Mg4Zn3Cd3Se8Te2 (Cm)
functional: r2SCAN
remark: doubtful: it includes the strain energy of another functional's geometry
energy relative to the composition-weighted average of Mg₂Zn₃Se₄Te and Mg₂Cd₃Se₄Te in their R3m forms: 1.200 meV atom⁻¹